Computed values

[MACE-MPA-0+D3(BJ) (machine-learned potential)] trigonal ordered Ga0.5Al0.5N (P3m1), (0001) in-plane biaxial strain of +2.4%: E_strained − E_unstrained = 16.23 meV per atom, ⟨σ∥⟩ (tension positive) = 9.574 GPa
[PBE+D3(BJ)] trigonal MoWS2Se2 (P3m1), (0001) in-plane biaxial strain of +1.2% (remark: without LO-TO splitting): highest-frequency Γ mode without LO–TO splitting = 433 cm^-1
[LDA] trigonal PbSiGe2 (P3m1), (0001) biaxial strain, ε∥ = +1.5%, ε⊥ = 0 (remark: doubtful): ⟨vF⟩ = 3.800 10⁵ m/s
[WC] Mn4Se3Te, sheet, +1.5% uniaxial strain along a shortest lattice vector: net magnetic moment μ = 0.7 μB per atom
[LDA] rhombohedral AlB5N6 (R32) (remark: doubtful: it includes the strain energy of another functional's geometry): formation energy from the elements = -1.5 eV atom⁻¹
[PET-OMat-S (machine-learned potential)] tetragonal ordered Al0.75In0.25 (I4/mmm), (001) in-plane biaxial strain of -1% (remark: without LO-TO splitting): highest-frequency Γ mode without LO–TO splitting = 233 cm^-1
[LDA] ordered Mg0.5Cd0.5Cl2, 2D form, +4% in-plane uniaxial strain perpendicular to the shortest lattice vector: E_strained − E_unstrained = 6.293 meV per atom, uniaxial membrane stress (negative in compression) = 1.251 N/m
[r²SCAN] monoclinic HfPt3Si4 (hafnium platinum silicide) (Pm), +2.4% strain applied along the [100] axis: volume = 16 Å3/atom
[rSCAN] monoclinic TaRuS4 (tantalum ruthenium sulfide) (P21/c), at 15 GPa: calculated VBM–CBM gap = 0.0 eV
[SevenNet-l3i5+D3(BJ) (machine-learned potential)] orthorhombic ordered Ge0.25Si0.75O2 (Cmmm), applied [010]–[001] shear of +2.25%: E_strained − E_unstrained = 2.246 meV per atom, τ_shear = 3.880 GPa
[PET-OMAD-S (machine-learned potential)] AgAlTe2 (I-42d), +1.5% uniaxial strain along [100]: E_strained − E_unstrained = 0.632 meV per atom, uniaxial stress σ (positive in tension) = 0.444 GPa
[PET-OMat-S (machine-learned potential)] Nb3Al5 (Pmmm): volume = 17 Å3/atom